C22H27Cl2NPb [C2]
functional: r2SCAN+rVV10
Vzz at the N nucleus: 0.27 ×10²¹ V/m²
asymmetry parameter of the electric field gradient at N: 0.35
modulus of the nitrogen nuclear quadrupole coupling e²Qq/h: 0.133 MHz
highest nuclear quadrupole resonance frequency of nitrogen: 0.111 MHz
Vzz at the Pb nucleus: 92.8 ×10²¹ V/m²
asymmetry parameter of the electric field gradient at Pb: 0.05

Ca₃MoN₃ [No. 176]
functional: HSE06
calculated Eg: 0.00 eV

LiGeVTe₃ [No. 11]
functional: r2SCAN+rVV10
occupation n_4s per Ge atom: 1.7
band center ε_4s − E_VBM of occupied Ge states: -7.56 eV
occupation n_4p per Ge atom: 2.3
occupation n_3d per V atom: 3.8
band center ε_3d − E_VBM of occupied V states: -1.59 eV
occupation n_5s per Te atom: 1.8

CuInZrSe₃ [No. 11]
functional: r²SCAN
density of states effective mass for electrons: 1.5 mₑ
effective DOS Nc (T = 300 K): 4.7e+19 cm⁻³
gap to the next-higher conduction band: 0.19 eV
effective mass (holes): 0.45 mₑ
density of states effective mass of holes: 0.44 mₑ
Nv at 300 K: 7.3e+18 cm⁻³